DFT results

crystal; case; theory; remark; quadrupole coupling C_Q of ⁷¹Ga [MHz]
amorphous gallium zinc oxide with an atomic Ga:Zn ratio of 5:1; Ga atom (bonded to 5 O at 1.91 to 2.05 Å), defect-free quenched configuration #3; r2SCAN with semicore states; "such values missed their lab check; a learned potential made the glass"; 14.0